Calculations on the LiGdAg₂Ir₂(SO₄)₆(110) surface in Cc with r²SCAN (remark: may be polar) yield a surface energy of 0.70 J/m2.
With r²SCAN, we obtain for CoBe$_4$Al(110) surface in F-43m, no. 216 (no spin) a work function of 4.66 eV.
Calculations on Ni2PtGa in Cmcm with r²SCAN yield a bulk modulus of 205 GPa.
With r²SCAN, we obtain for ErAl$_3$Ge$_3$ in R-3, no. 148 a formation energy of -0.34 eV/atom.
Calculations on Zr$_2$TaRe$_3$(11-23) surface in R-3m, no. 166 with r²SCAN yield a work function of 4.16 eV.
Calculations on rutile GeO$_2$(110) surface with r²SCAN yield a surface energy of 1.15 J/m2.
With HSE06, we obtain for Cs$_2$VSe$_3$ in C2/m, no. 12 a calculated band gap of 2.28 eV.
Calculations on Li$_2$NiCoO$_4$ in P-1, no. 2 with r2SCAN+U yield an energy above competing phases of 7 meV/atom.
Calculations on SnGe$_3$ in P-4m2, no. 115 with r²SCAN yield a bulk modulus of 61 GPa.
Calculations on SrNdAlGeO$_6$(001) surface in P4/n, no. 85 with r²SCAN yield a surface energy of 1.33 J/m2.
With a hydrogen-like model (on r2SCAN+rVV10's band mass), we obtain for interstitial H in rutile SnO2 in P42/mnm (remark: a hydrogen-like estimate) an interstitial hydrogen's donor level below the conduction-band bottom, by DD-RSH-CAM of 0.03 eV and a defect's deepest level by DD-RSH-CAM, from the nearer band edge of 0.03 eV.
Calculations on Ni$_5$Sn in C2/m, no. 12 with r²SCAN (remark: the magnetic order is undecided) yield a magnetic moment of 0.29 μB/atom.
With r2SCAN+rVV10, we obtain for KSc$_{18}$Te$_{21}$ in P-62m, no. 189 a volume of 28.4 Å³/atom.
Calculations on Ta$_3$Hg$_2$C$_2$(0001) surface in R-3m, no. 166 with PBEsol yield a surface energy of 0.64 J/m2.
With r²SCAN, we obtain for AgCu2O4 in P21/c a largest atomic moment of 0.22 μB, a magnetisation of 0.11 T, a size of the spin polarisation at Fermi level of 43 % and a lead of parallel spins over the best other order of 4 meV per magnetic atom.
With r2SCAN+D4, we obtain for GaSi4Te in R3m a volume of 23.2 Å³/atom.
With r²SCAN, we obtain for BeGaSiN$_3$(101) surface in C222, no. 21 an ionization potential of 6.08 eV.
Calculations on HP-Bi$_2$O$_3$(10-10) surface with the study of adsorption in HSE06 (starting from r2SCAN's structures) yield an adsorption energy of OH by HSE06 of 1.60 eV.
With r2SCAN+rVV10, we obtain for Ta$_3$SbSe$_6$ in P6$_3$22, no. 182 a density of 8.37 g/cm³, an energy above competing phases of 94 meV/atom, a cohesive energy of 5.15 eV/atom and a states at Fermi level of 0.06 per eV per atom.
Calculations on ZnBeS$_2$ in Pmc2$_1$, no. 26 with HSE06 yield a formation energy of -1.05 eV/atom.
With r²SCAN, we obtain for La$_6$Sn$_2$C in Fm-3m, no. 225 a magnetic moment of 0.00 μB/atom.
Calculations on Pb$_2$Bi$_{23}$MnThTeSe$_{18}$S$_3$ in P1, no. 1 with r2SCAN+rVV10 yield a density of 7.97 g/cm³, an energy above competing phases of 46 meV/atom, a cohesive energy of 3.20 eV/atom and a states at Fermi level of 0.15 per eV per atom.
With r²SCAN, we obtain for the (001) surface of PaCo2Si2 in I4/mmm a surface energy of 2.16 J/m2.
With r2SCAN+rVV10, we obtain for the (12-32) surface of PtRuP8F24 in R3m a surface energy of 0.10 J/m2.
With r2SCAN+rVV10, we obtain for Li$_3$In$_3$SiTe$_4$Se$_4$ in P-4, no. 81 a volume of 29.5 Å³/atom.
Calculations on Ir$_5$PtIn$_3$SnS$_4$ in P2, no. 3 with HSE06 yield a calculated least direct gap of 0.85 eV and a density of 11.47 g/cm³.
Calculations on CaMoS$_4$ in C2/m, no. 12 with r²SCAN yield a volume of 28.2 Å³/atom.
With r2SCAN+rVV10, we obtain for CuPO$_3$ in Pnma, no. 62 a magnetic moment of 0.00 μB/atom.
With HSE06, we obtain for BaYAgSe$_3$ in Cmcm, no. 63 a calculated least direct gap of 2.40 eV.
With HSE06, we obtain for Ba2CaIn2O6 in I4/mmm a calculated least direct gap of 3.17 eV, a calculated band gap with spin-orbit coupling of 2.33 eV, a density of 6.07 g/cm³ and an energy above competing phases of 42 meV/atom.
With r²SCAN, we obtain for Rh2TiGa in C2/m a shear modulus of 87 GPa and a Young's modulus of 230 GPa.
Calculations on KNiZnGa$_4$ in P4/mmm, no. 123 with r²SCAN yield a shear modulus of 12 GPa and a Young's modulus of 34 GPa.